{"compound": "LiAcHf2N4", "space_group": "Cmcm", "method": "HSE06", "theoretical band gap [eV]": 0.92}
{"compound": "orthorhombic VCs₃O₂S₂", "space_group": "#44", "method": "r2SCAN+rVV10", "energy above hull [meV/atom]": 76, "cohesive energy [eV/atom]": 4.28, "density [g/cm³]": 3.70}
{"compound": "monoclinic Pt₂NiTe₄", "space_group": "#12", "method": "r2SCAN", "states at Fermi level with spin-orbit coupling [per eV per atom]": 0.49}
{"compound": "trigonal MgCa₂BaSi₂O₈", "space_group": "#147", "method": "r2SCAN", "shear modulus [GPa]": 66.0, "Young's modulus [GPa]": 166, "Poisson ratio": 0.26, "density [g/cm³]": 4.08, "hydrostatic bulk modulus [GPa]": 114, "universal anisotropy index": 0.30}
{"compound": "rhombohedral Pd₂LaSb", "space_group": "#166", "method": "r2SCAN", "reflectance (450 nm) [%]": 33, "reflectance (550 nm) [%]": 32, "reflectance (633 nm) [%]": 48, "reflectance (650 nm) [%]": 51}
{"compound": "monoclinic NiZnF₄", "space_group": "#15", "method": "r2SCAN+U", "electron density of states mass [m_e]": 0.48, "effective density of conduction states at 300 K [per cm³]": 8.4e+18, "distance to the next conduction band of its spin [eV]": 0.42, "hole mass [m_e]": 10, "hole density of states mass [m_e]": 14, "effective density of valence states at 300 K [per cm³]": 1.3e+21}
{"compound": "triclinic C₁₆H₁₈Cu₄I₄N₆", "space_group": "#2", "method": "r2SCAN+rVV10", "mean Bader basin volume (Cu) [Å³]": 13.6, "mean Bader basin volume (C) [Å³]": 8.8, "mean Bader basin volume (N) [Å³]": 14.3, "mean Bader basin volume (H) [Å³]": 6.2, "mean Bader basin volume (I) [Å³]": 47.7}
{"compound": "LaYPdCu", "space_group": "F-43m", "method": "r2SCAN", "interband ε2 (3 eV)": 13, "interband ε2 (5 eV)": 8.4}
{"compound": "triclinic C₁₆H₂₃N₃O₅", "space_group": "#1", "method": "r2SCAN+rVV10", "energy above hull [meV/atom]": 186, "cohesive energy [eV/atom]": 4.66, "density [g/cm³]": 1.41}
{"compound": "tetragonal Nb₂AgLaO₇", "space_group": "#119", "method": "r2SCAN", "distance to the next valence band [eV]": 0.00}
{"compound": "rhombohedral U₃BiTl₂O₁₂", "space_group": "#166", "method": "r2SCAN", "effective density of valence states at 300 K [per cm³]": 7e+20, "distance to the next valence band of its spin [eV]": 0.96, "distance to the valence top of the other spin [eV]": 0.94}
{"compound": "tetragonal InNi₂U₂", "space_group": "#127", "method": "r2SCAN", "elastic constant (C11) [GPa]": 143, "elastic constant (C12) [GPa]": 79.5, "elastic constant (C13) [GPa]": 91.2, "elastic constant (C33) [GPa]": 120, "elastic constant (C44) [GPa]": 49.3, "elastic constant (C66) [GPa]": 50.1}
{"compound": "tetragonal Zn₄Au₃MgCa₂", "space_group": "#115", "method": "r2SCAN", "colour CIELAB (L*)": 90, "colour CIELAB (a*)": 0.00, "colour CIELAB (b*)": 7, "colour CIELAB (C*)": 7}
{"compound": "Pa(SO4)2Cl", "space_group": "P-3m1", "method": "r2SCAN", "electron effective mass [electron masses]": 5.10}
{"compound": "monoclinic PbEuO₂H₂Br₂", "space_group": "#8", "method": "r2SCAN", "mean Bader charge (Pb) [e]": 1.33, "mean Bader charge (Eu) [e]": 1.61, "mean Bader charge (O) [e]": -1.28, "mean Bader charge (H) [e]": 0.57, "mean Bader charge (Br) [e]": -0.76}
{"compound": "orthorhombic AgCs₃O₂", "space_group": "#58", "method": "r2SCAN+rVV10", "gap slope with pressure [meV/GPa]": -31.7, "theoretical gap slope with log volume [eV]": 0.77, "theoretical least direct gap slope with log volume [eV]": 0.77, "hydrostatic bulk modulus [GPa]": 24.2}
{"compound": "tetragonal AuAg₄Y₅", "space_group": "#123", "method": "r2SCAN", "colour CIELAB (L*)": 70, "colour CIELAB (a*)": 7, "colour CIELAB (b*)": 10, "colour CIELAB (C*)": 13}
{"compound": "tetragonal AlCuAu₂", "space_group": "#123", "method": "r2SCAN", "mean Bader basin volume (Au) [Å³]": 21.4, "mean Bader basin volume (Cu) [Å³]": 11.2, "mean Bader basin volume (Al) [Å³]": 6.8}
{"compound": "EuScSi2O7", "space_group": "C2", "method": "r2SCAN", "formation energy [eV per atom]": -3.30}
{"compound": "Zr6PtC4", "space_group": "Cmcm", "method": "r2SCAN", "formation energy [eV per atom]": -1.00}
{"compound": "orthorhombic lead(II) iodate (Pb(IO₃)₂)", "space_group": "#60", "method": "HSE06", "theoretical band gap [eV]": 3.79}
{"compound": "orthorhombic CdAg₂Br₅", "space_group": "#63", "method": "r2SCAN+rVV10", "volume [Å³ per atom]": 29.7}
{"compound": "hexagonal CoZr₆As₂", "space_group": "#189", "method": "r2SCAN", "mean interband ε2 from 800 to 2500 nm": 38}
{"compound": "tetragonal Cu₅Pd₄", "space_group": "#139", "method": "r2SCAN", "states at the Fermi level per eV per atom of its element (Pd 4d)": 0.61, "states at the Fermi level per eV per atom of its element (Cu 3d)": 0.16}